Simulation summary

[GGA-PBE] CrZnSSe (Cm) (remark: not the ground state): density of states within about 0.4 eV of the Fermi level = 0.533 states/eV per atom, largest spin moment on one atom = 3.144 μB
[GGA-PBEsol] monoclinic HfZr3N4 (C2/m, no. 12), -1.2% uniaxial strain parallel to [100]: density of states within about 0.4 eV of the Fermi level = 0.307 states/eV per atom, energy relative to the unstrained cell = 1.890 meV/atom, uniaxial stress, positive in tension = -4.607 GPa
[PW91] trigonal Pd6Si2Ge (P3, no. 143): density of states within about 0.4 eV of the Fermi level = 0.206 states/eV per atom
[r²SCAN] Co2Ni3Si10 (Immm), -1.5% uniaxial strain along [100] (remark: doubtful: the average over energy may be far from the value at the Fermi level itself, and can even change the other way): density of states within about 0.4 eV of the Fermi level = 0.144 states/eV per atom